Formula, Symmetry, System, Theory, Remark, Result
"La-P co-doped m-HfO₂ (P21/c), 3.12 cat% La and 3.12 cat% P", -, "fully relaxed, single Hf₃₀LaPO₆₄ SQS", HSE, -, mean static permittivity (at fixed strain) 17.7; lowest principal static permittivity (at fixed strain) 15.1; middle principal static permittivity (at fixed strain) 18.0; highest principal static permittivity (at fixed strain) 19.9
amorphous In-Ga-Zn oxide (In:Ga:Zn = 1:1:2), -, "O atom (bonded to 4 Zn; 3.57 Å from the defect) at an O vacancy with one H 3.1 Å away (charge -1; as H on metal; the missing O was bonded to 1 In, 1 Ga and 2 Zn; the metals nearest to the vacant site are In at 1.7 Å, In at 2.1 Å, Zn at 2.2 Å, Ga at 2.7 Å and Zn at 3.2 Å)", HSE06 on r2SCAN geometries, "such values missed their lab check; a learned potential made the glass; metals trap two of the electrons, and in HSE06 such forms are almost never as stable as charge +1; includes a lasting rearrangement of the glass", quadrupole coupling C_Q of ¹⁷O 5.56 MHz
amorphous GaZnO_x (Ga/Zn = 1/2), -, "Zn atom (bonded to 3 O; to 4 O without the defect; 2.22 Å from the defect) at an O vacancy (charge 0; the missing O was bonded to 4 Zn; nearest metals Zn at 1.5 Å, Zn at 1.6 Å, Zn at 1.9 Å, Zn at 2.2 Å and Zn at 3.1 Å)", LAK on r2SCAN geometries, such values missed their lab check; a learned potential made the glass, quadrupole coupling C_Q of ⁶⁷Zn 37.2 MHz
4H-carborundum, P6₃mc, "Cd_{Si} center, 4H phase, h site of the Si sublattice, +1 charge state, spin moment 3 μB", r2SCAN + T-matrix, not checked against measurements; the defect's scattering is probably a little low; a charged defect's resonance can depend on the cell's size; leaves out scattering by the defect's spin or reorientation, "lowest resonant phonon-scattering frequency (sharp or broad, from the scattering phase shifts) 3.8 THz"
low-cristobalite SiO₂(101) (single-silanol coverage: 4.9 nm⁻²), -, "band of the bend of OH bonded to Si (mixed with the Si-O stretch of OH bonded to Si; motion of the slab's own bonds; the higher in wavenumber of 2 such; 2 modes per cell) at the reacting site before the step O-SiMe3* + SiCl4 → O-SiCl3* + SiMe3Cl (earlier: SiMe3(NMe2) binds at O-H and loses NMe2 as HNMe2), cell covering 1.6 square nanometres", HSE06-D3(BJ), such values missed their lab check in r2SCAN+rVV10, harmonic wavenumber (intensity-weighted mean) 978 cm-1
polar Pca2₁ Hf₀.₅Zr₀.₅O₂ containing Sc on 12.5% of cation sites together with compensating O-site vacancies on 3.12% of O sites, -, "(001) epitaxial film, 0% biaxial strain, alloy modeled by one Hf₁₄Zr₁₄Sc₄O₆₂ SQS, polarization reversal of 32 formula units along the lowest path found without constraints", r²SCAN, not checked against measurements, switching barrier 24.8 meV per formula unit
rutile GeO₂ with 2.8 substitutions per nm² (2 F for one O) on its originally clean (110) facet, -, simulation cell with a 1.07 nm² cross-section parallel to the surface, r2SCAN+rVV10, sensitive to the slab's thickness, mean Bader charge (added F bonded to 2 Ge) -0.72 e; mean F-Ge bond length (added F bonded to 2 Ge) 1.922 Å
"slab model of the orthorhombic Pca21 HfO₂ (010) surface (free-standing, 6 cation layers)", -, "polar axis c, 2×1 cell, bare, doped with 1 La for Hf and 1 interstitial H per 53 Å² cell, dopants in the middle layers", LDA on r2SCAN+rVV10 geometries, not checked against measurements; its sign can depend on which middle layer the dopants took, change on doping in the vacuum-level step (face with the higher vacuum level before doping minus face with the lower vacuum level before doping) -0.66 eV
amorphous Ga₂O₃, -, "Ga atom (with a share of the trapped electrons; neighbours O at 1.87, 1.89 and 1.89 Å; nearest metal Ga at 2.41 Å; 3.21 Å from the defect) at interstitial H (charge -1; as a hydroxyl; nearest metals Ga at 2.4 Å, Ga at 2.6 Å, Ga at 2.6 Å, Ga at 2.7 Å and Ga at 2.8 Å)", LAK on r2SCAN geometries, such values missed their lab check; a learned potential made the glass; metals trap two of the electrons; includes a lasting rearrangement of the glass, quadrupole coupling C_Q of ⁷¹Ga -24.0 MHz; field-gradient asymmetry η 0.52
diamond cubic elemental silicon, -, "B_{Si}–N_{Si} pair, M_tot = 0 μ_B at q = 0, M_tot = 1 μ_B at q = -1", HSE, -, mass-weighted displacement ΔQ between the charge states (0/-1) 0.74 amu^½ Å; largest displacement of an atom between the charge states (0/-1) 0.07 Å
a-In–Ga–Zn–O with cation ratio In:Ga:Zn = 1:2:1, -, "In atom (bonded to 5 O; 3.81 Å from the defect) at interstitial H (charge -1; as a hydroxyl; nearest metals Ga at 2.3 Å, Ga at 2.3 Å, Zn at 2.8 Å, Zn at 3.0 Å and In at 3.0 Å)", LAK on r2SCAN geometries, "such values missed their lab check, which had only other elements; a learned potential made the glass; metals trap two of the electrons, and in HSE06 such forms are almost never as stable as charge +1; includes a lasting rearrangement of the glass; the sign means little, as η is near 1", quadrupole coupling C_Q of ¹¹⁵In -240 MHz
Si dangling bond back-bonded to three C atoms near the SiO₂/4H-SiC(11-20) interface, -, "0.8 Å into the 4H-SiC from interface 1, total charge 0, reaction: Si-H + H2O → Si-OH + H2", r2SCAN+rVV10 + transition-state theory with a kT/h prefactor, "one path at one site in one model; more than one step, with one saddle converged; the products have a lower arrangement; not checked against measurements", log10 of the zero-point-corrected reverse rate per second (at 125 °C) 9.1; log10 of the zero-point-corrected reverse rate per second (at 400 °C) 10.9
Cu diffusion in bulk Ir, -, -, r²SCAN, this method missed its lab check, migration barrier of the pair of substitutional Cu and a vacancy on Ir sites 2.36 eV
reaction Hf(MeCp)2(NH2)* → Hf(MeCp)2(NH)* + H* on Hf/N-terminated HfN(100), -, -, RPBE//rev-vdW-DF2, -, activation barrier from the adsorbed reactant 1.37 eV
CCHCHCCCHCHC adsorbed on the Pt(111) surface, -, -, optB88-vdW//rev-vdW-DF2, the same calculation in rev-vdW-DF2 missed its lab check, formation energy (against CH4(g) and H2(g)) 8.96 eV
interstitial O near the Ge(001)/Al₂O₃ interface, -, "0.1 Å into the amorphous Al2O3 from interface 2, the lower (001) face of Ge against Al2O3, bonded to 1 Al + 2 Ge at charge 0, bonded to 2 Ge at charge -2", HSE, one site in one model; its rebonding leaves an atom further out short of a bond; the defect moves or rebonds away from this site, "net spin moment (charge state -1) 1 μB; length of the O atom's shortest bond, to Ge (charge state -1) 1.733 Å; intrinsic atomic orbital (IAO) charge of the O atom (charge state -1) -0.78 e; largest Hirshfeld spin of one atom, on Ge (charge state -1) 0.22 μB"